Calculated properties

With r2SCAN, we obtain for an H atom (neighbours Zn at 1.75 Å (which has 2 O), Zn at 1.77 Å (3 O); nearest O at 2.61 and 2.91 Å) at an O vacancy holding two H (charge +1; as two H on metals; the missing O was bonded to 1 Ga and 2 Zn; nearest metals Zn at 1.8 Å, Ga at 2.2 Å, Zn at 2.5 Å, Zn at 3.3 Å and Ga at 3.7 Å) in low-density a-InGaZnO4 model with ρ = 5.53 g·cm⁻³ (remark: a learned potential made the glass; the structure isn't a minimum in HSE06; this form is never the stable one in HSE06) an integrated s spin density within the atom's PAW sphere of 0.113 electrons.